Simulation summary

[r2SCAN+rVV10] trigonal C₆H₁₈Cl₂N₁₈NiO₄ (space group P3): number of 2p electrons per nitrogen atom in filled states = 3.6, occupied N 2p band center relative to the valence band maximum = -5.59 eV, number of 1s electrons per hydrogen atom in filled states = 0.5, occupied H 1s band center relative to the valence band maximum = -7.71 eV, number of 3p electrons per chlorine atom in filled states = 3.5, occupied Cl 3p band center relative to the valence band maximum = -2.81 eV
[r2SCAN+U+rVV10] monoclinic Fe₂I₈KRb (space group C2/m): VB1–VB2 splitting in the spin channel of the VBM = 0.00 eV